Computed values

At the rev-vdW-DF2//r²SCAN+rVV10 level, the reaction GeH3* → GeH2* + H* (decomposition of an adsorbed fragment; the group's H moves to a surface Si atom that is three or more bonds from its site, and its Ge atom bonds to a surface Si atom that is two bonds from its site) at the two atoms of one dimer (Ge-GeH3 and Ge-H) on Si(001)-(2×1), bare except at the reaction site (2.36 nm² surface cell) (remark: r2SCAN+rVV10 missed its lab check on barriers; a bare dimer is flat rather than buckled in some state; a lower path may exist; a spin crossing wasn't calculated; a structure isn't fully relaxed) shows a reaction barrier of 0.65 eV and a reverse activation energy of 1.22 eV.
According to rev-vdW-DF2//r²SCAN+rVV10, the etch step (*N)2SiF2 + FNO(g) → (*N)SiF3 + *N(NO) (FNO breaking the Si-N back bond; once the site has reacted with 1 HF) on a-Si3N4 slab carrying 4.3 F and 4.3 NH per nm² of surface (site: Si, initial bonds: F 1.58 Å, F 1.58 Å, N 1.72 Å, N 1.74 Å, bond broken: 1.72 Å, cell area: 1.16 nm²) (remark: r2SCAN+rVV10 missed its lab check on barriers; a lower path may exist; its edge-sharing tetrahedra may be unusually reactive; one patch of a glass that a learned potential made; one site of one small amorphous model; the surface is metastable, as it has a lower form) has an activation energy from the adsorbed state of 0.66 eV, a saddle-point energy relative to the separated-reactant asymptote of 0.25 eV, a reverse activation energy of 1.21 eV and an overall activation energy (maximum energy increase from any state to any subsequent state) of 0.66 eV.
According to rev-vdW-DF2//r²SCAN+rVV10, the etch step *RuO2 + *Cl → RuO2Cl(g) (the Ru is an adatom, and takes Cl from the terrace) on Ru(0001) with 4.0×10¹⁴ Cl/cm² on its terrace (1.01 nm² surface cell) (remark: not checked against measurements; a higher saddle may lie on the way) has an activation energy E_a of 0.64 eV and an E_a,rev (from the adsorbed products) of 0.07 eV.
According to r²SCAN+rVV10, the reaction Ru(PhEt)(Et-chd) → Ru(PhEt)* + Et-chd (Ru(PhEt)(Et-chd) = (1-ethyl-1,4-cyclohexadiene)(ethylbenzene)ruthenium) at a full inhibitor layer of trimethoxy(propyl)silane (bound by Si(nPr)(OMe)3 + H* → SiC5H13O2* + CH4O; 2.8 per nm²) on amorphous SiO2 with 4.1 OH per nm² (1.45 nm² cell) (remark: not checked against measurements; crowded by its periodic images; from a constrained structure, not a true saddle; one patch of a glass that a learned potential made; the slab has a lower form) has an activation barrier from the adsorbed state of 6.00 eV.
According to ωB97M-V//r²SCAN+rVV10, the etch step (*Si)SiH3 → *SiH + SiH2(g) (SiH2 leaving) on (111) surface of silicon with one H atop every top-layer Si atom (1.15 nm² surface cell) (remark: r2SCAN+rVV10 missed its lab check on barriers; a structure isn't fully relaxed; no saddle was found) has an activation energy E_a of 2.71 eV.
At the rev-vdW-DF2//r²SCAN+rVV10 level, the ligand transfer F* + AlCl3 → Cl* + AlFCl2, which hands Cl to a top Al atom (originally bonded to 3 O and 3 F) on (0001) surface of fluorinated α-Al2O3, 15.3 F atoms/nm² (1.37 nm² surface cell) (remark: r2SCAN+rVV10 missed its lab check on barriers; a surface atom is also pulled from its site) shows an activation energy from the adsorbed state of 1.45 eV, a saddle-point energy relative to the separated reactants of 1.14 eV and an E_a,rev (from the adsorbed products) of 0.38 eV.
At the optB88-vdW//r²SCAN+rVV10 level, the reaction Ru(tmm)(CO)3 → Ru(tmm)(CO)2* + CO* (Ru(tmm)(CO)3 = tricarbonyl(trimethylenemethane)ruthenium) at a full inhibitor layer of acetylacetone (enol) (bound by Hacac → C5H7O2* + ½ H2; 3.4 per nm²) on pristine TiN(100) (1.78 nm² supercell) (remark: not checked against measurements; from a constrained structure, not a true saddle; its electronic state is in doubt) shows an activation barrier from the adsorbed state of 3.39 eV.
According to rev-vdW-DF2//r²SCAN+rVV10, the reaction Ge-H* + SiMe3(NMe2) → Ge-SiMe3* + HNMe2 (SiMe3(NMe2) = (dimethylamino)trimethylsilane) on H/Ge(100)-(2×1) at one H per dimer atom (1.28 nm² supercell) (remark: r2SCAN+rVV10 missed its lab check on barriers) has an activation barrier from the adsorbed state of 0.73 eV and a ΔE‡ relative to the separated reactants of 0.29 eV.
At the r²SCAN+rVV10 level, the reaction butanal → C4H7O* + H* (as an enolate) on hydroxylated monoclinic ZrO2(-111), with 4.5 bridging OH per nm² (1.33 nm² cell) (remark: this method missed its lab check on barriers; includes a rearrangement of the surface) shows an activation barrier from the adsorbed state of 0.56 eV.